Mg₄Bi₃ [I-43d] by r²SCAN => enthalpy of formation -0.21 eV/atom
PdNiGe₂ [P2₁/m], Ga(Ge) (8-fold site), doped with 6.25% gallium by PBEsol => density of electronic states g(E) within roughly 0.4 eV on either side of the Fermi level 0.314 states/eV per atom
Mn₂FePtNi₂ [P4mm] by HSE06 (remark: doubtful: the run may have ended in a false, metastable or unconverged electronic or spin state) => density of electronic states g(E) within roughly 0.2 eV on either side of the Fermi level 0.264 states/eV per atom, spin polarisation of the electronic states near the Fermi level -20.29 %, largest single-site spin moment (m_max) 4.165 μ_B
ScSiSe₃ [R-3], sheet, 4 monolayers by r²SCAN => EA 4.88 eV
Ag₇In₃ [C2/m] by PBEsol => enthalpy of formation -0.05 eV/atom
Ca₂TaPt₃Si₄ [P-4m2], neutral V(Si) (site 1 of 3), pure-element reservoirs, 40-atom supercell by HSE06 (remark: doubtful: it includes the strain energy of another functional's geometry) => ΔE_f 1.31 eV
(100)-oriented Mg₄Bi₂N surface [I4/mmm], thickness t = 8.7 Å by PBEsol => density of electronic states g(E) within roughly 0.2 eV on either side of the Fermi level 0.328 states/eV per atom
LaInPo₂ [Amm2] by r²SCAN+rVV10+SOC (remark: doubtful: it includes the strain energy of another functional's geometry) => enthalpy of formation -1.00 eV/atom
TaWCr₂ [P4/mmm] by HSE06 => bulk modulus 274 GPa
AcOBr [P4/nmm] by SCAN => computed widest DOS gap near the Fermi level E_F 4.721 eV, computed E_gap (HOMO-LUMO) 4.721 eV
Ga₃AlN₂P₂ [P1] by HSE06 => computed E_g 0.65 eV
Sr₂Ca₂Pt₂Pd [R3m] by r²SCAN => density ρ 6.824 g/cc, average nearest-neighbor distance 3.081 Å, lattice constant a 5.058 Å, cell length c 24.78 Å, mean Ca–neighbor distance (5 nearest neighbors) 3.092 Å, mean Sr–neighbor distance (5 nearest neighbors) 3.099 Å
Ti3Ta2Nb2Ru7 [Pm] by r²SCAN+SOC => density of electronic states g(E) within roughly 0.4 eV on either side of the Fermi level 0.511 states/eV per atom
CaGeO3 perovskite [Pnma], Cu substituting for Ca, 1 in 8 by r²SCAN => computed widest DOS gap near the Fermi level E_F 1.712 eV, computed E_gap (HOMO-LUMO) 1.000 eV
Pb₅S₂I₆ [C2/m], sheet, 3 monolayers by HSE12s => computed E_g 2.48 eV [lab value: bulk Pb5S2I6 (C2/m): optical gap 2.0 eV (single crystal, 298 K, approximate value, reflectance)]
(100)-oriented PuOBr surface [P4/nmm], thickness t = 10.1 Å by optPBE-vdW (remark: doubtful) => electron work function 3.64 eV
(100)-oriented Y₂Ge₃N₄O₃ surface [P-42₁m], thickness t = 3.9 Å by PBEsol => computed minimum direct energy gap 1.767 eV
Au2Ag7 [P-31m] by HSE06 (remark: doubtful) => density of electronic states g(E) within roughly 0.4 eV on either side of the Fermi level 0.263 states/eV per atom
La₂ZnIrO₆ [P2₁/c] by PBEsol => mean atomic volume 12.4 Å³/atom
La2GeI2 [P-3m1] by HSE06+D3(BJ) => computed minimum direct energy gap 0.763 eV, reciprocal of the direction-averaged inverse hole effective mass 0.747 m0
Sr₂PdIn₂, (001) film, film thickness ~11 Å, plane indexed on the ordered lattice by r²SCAN => electron work function 3.11 eV
ZrSHCl [R3m], neutral S vacancy, 28-atom cell by LDA => computed widest DOS gap near the Fermi level E_F 1.248 eV, computed E_gap (HOMO-LUMO) 0.502 eV
(110)-oriented M-fergusonite LuNbO₄ surface, thickness t = 14.0 Å by PBEsol => ionization potential (IP) 5.58 eV
(110)-oriented Ir₄Ni₅ surface [I4/mmm], thickness t = 11.0 Å by HSE06 (remark: doubtful: it includes the strain energy of another functional's geometry) => surface energy 2.68 J m⁻²
Ti6GaSn2 [P31m], neutral H interstitial, 27-atom cell, from the pure elements by PET-OMat-S (machine-learned potential) => ΔE_f -0.57 eV
La2Mn2CGe2 [C2/m] by SOGGA (remark: doubtful: it includes the strain energy of another functional's geometry) => enthalpy of formation -0.54 eV/atom
(001)-oriented Mg₄YPt₂ surface [P4₂/mnm], thickness t = 4.4 Å by r²SCAN (remark: doubtful) => density of electronic states g(E) within roughly 0.2 eV on either side of the Fermi level 0.712 states/eV per atom
Si2CGe [Fmm2], (110) surface, 13.0 Å film by r²SCAN+D3(BJ) => EA 4.48 eV
Hf₂ZrNi₄Si₄ [C2/m], neutral Siᵢ, supercell size: 33 atoms by PBEsol => density of electronic states g(E) within roughly 0.4 eV on either side of the Fermi level 0.408 states/eV per atom
La₄Pd₄Zn₃Sn [Pm] by HSE06 => mean atomic volume 22.4 Å³/atom
Ta2CrWN2 [P4mm] by MACE-MPA-0 (machine-learned potential) => Voigt–Reuss–Hill shear modulus 111.9 GPa, isotropic Young's modulus in the Voigt–Reuss–Hill (VRH) scheme 297.9 GPa, enthalpy of mixing ΔH_mix from the P4/nmm end members TaCrN and TaWN -13.65 meV/atom, Poisson's ratio ν_H in the Hill approximation 0.331, longitudinal sound velocity v_l (polycrystalline) 5.481 km s⁻¹, transverse wave speed c_T in a polycrystalline solid 2.753 km s⁻¹
CaHgI₂ [R-3m] by WC (remark: doubtful: it relaxed to a cell whose proportions differ from the given one's by over 8%) => effective mass of electrons 0.72 m0